First-principles data

polar o-ZrO2 co-doped with cation-site Y (6.25%) and anion-site H (3.12%), stress-free, one quasi-random Zr30Y2O62H2 cell, single domain, axis 1 the long one and 3 along the polarization as counted from fluorite; r²SCAN+rVV10; clamped-ion e33 0.62 C/m2; e33^int -2.17 C/m2; clamped-ion elastic stiffness C33 412 GPa